| formula | space group | theory | magnetic moment [μB per atom] |
|---|---|---|---|
| CsGeSe3 | P-1 | r²SCAN+rVV10 | 0.00 |